Calculated properties

Q: What does PBEsol give for a neutral B interstitial in Ba4ScNb3O12 in Im-3m (40-atom cell)?
A: The density of electronic states g(E) within roughly 0.4 eV on either side of the Fermi level is 0.194 states/eV per atom.

Task: estimate the r2SCAN result for the neutral point defect $\mathrm{Ge_{Pd}}$ in strontium palladium germanide Sr$_2$Pd$_3$Ge in R$\bar{3}$m, no. 166 (supercell size: 24 atoms).
Answer: density of electronic states g(E) within roughly 0.4 eV on either side of the Fermi level 0.412 states/eV per atom

Task: estimate the PBEsol result for the point defect $\mathrm{La_{Sc}}$ (site 2 of 5) in intermetallic Mg$_3$Sc$_{12}$Zr in P4/mmm, no. 123 (1/24 substitution).
Answer: density of electronic states g(E) within roughly 0.4 eV on either side of the Fermi level 1.578 states/eV per atom

Task: estimate the mBEEF result for intermetallic WRh$_7$ in Fm$\bar{3}$m, no. 225.
Answer: density of electronic states g(E) within roughly 0.4 eV on either side of the Fermi level 0.968 states/eV per atom

Task: estimate the BEEF-vdW result for the neutral point defect $\mathrm{Vac_{Se}}$ (next to 1 Ta and 2 W) in TaW$_2$S$_4$Se$_2$ in Cm, no. 8 (supercell size: 27 atoms).
Answer: density of electronic states g(E) within roughly 0.4 eV on either side of the Fermi level 0.407 states/eV per atom

Q: What does HSE12 give for Bi substituting for Nb (site 2 of 2) in NbSe2 in P63/mmc (1 in 12)?
A: The density of electronic states g(E) within roughly 0.4 eV on either side of the Fermi level is 0.444 states/eV per atom.

Task: estimate the HISS result for a neutral S-on-Se antisite (site 2 of 5) in a sheet of Hf2TaSSe5 (27-atom cell) (remark: doubtful).
Answer: density of electronic states g(E) within roughly 0.4 eV on either side of the Fermi level 0.254 states/eV per atom

Task: estimate the r²SCAN+SOC result for the neutral point defect $\mathrm{In_{i}}$ in Hf$_4$InC$_2$As in P$\bar{6}$m2, no. 187 (supercell size: 32 atoms).
Answer: density of electronic states g(E) within roughly 0.4 eV on either side of the Fermi level 0.237 states/eV per atom

Task: estimate the r²SCAN-L result for the neutral point defect $\mathrm{Va_{V}}$ in hafnium titanium vanadium nitride Hf$_2$Ti$_2$VN$_5$ in R$\bar{3}$m, no. 166 (supercell size: 40 atoms).
Answer: density of electronic states g(E) within roughly 0.4 eV on either side of the Fermi level 0.441 states/eV per atom

Q: What does PBEsol give for the zirconium palladium platinum silicide Zr$_2$Pd$_3$PtSi$_4$ in C222, no. 21?
A: The density of electronic states g(E) within roughly 0.4 eV on either side of the Fermi level is 0.525 states/eV per atom and the energy relative to the composition-weighted average of ZrPt$_2$Si$_2$ and ZrPd$_2$Si$_2$ in their I4/mmm forms is -6.914 meV atom⁻¹.

Q: What does PBEsol give for Cr$_4$AgZnTe$_5$Se$_3$ in Cm, no. 8?
A: The density of electronic states g(E) within roughly 0.4 eV on either side of the Fermi level is 0.300 states/eV per atom, the electron spin polarization in an energy window around E$_F$ is 50.06 %, the maximum spin magnetic moment on a single atom is 2.934 μB and the energy relative to the composition-weighted average of Cr$_4$AgZnTe$_8$ and Cr$_4$AgZnSe$_8$ in their F$\bar{4}$3m forms is 19.80 meV atom⁻¹.

Task: estimate the r²SCAN+D3(BJ) result for Bi substituting for Hf in HfVS4 in P-3m1 (1 in 6).
Answer: density of electronic states g(E) within roughly 0.4 eV on either side of the Fermi level 0.455 states/eV per atom, electron spin polarization in an energy window around E$_F$ 73.08 %, total magnetization of the cell 6.123 μB and maximum spin magnetic moment on a single atom 1.309 μB